Computed values

compound  symmetry  theory  result
CaMn2O4  Fddd  r2SCAN+U  ⟨V_Bader⟩(Ca) 11.4 Å3; ⟨V_Bader⟩(Mn) 8.7 Å3; ⟨V_Bader⟩(O) 13.5 Å3
Bi2CPu2Sc2  I4/mmm  r²SCAN  saturation magnetization 0.81 T; spin polarisation at the Fermi level 95 %
Al5Mn2Y  I4/mmm  r²SCAN  mean Bader effective charge Q_B of Y 1.25 e; mean Bader effective charge Q_B of Mn -0.60 e; mean Bader effective charge Q_B of Al -0.01 e
Na3S6Tb2Tm  C2/m  r²SCAN  electron band mass 0.55 m_e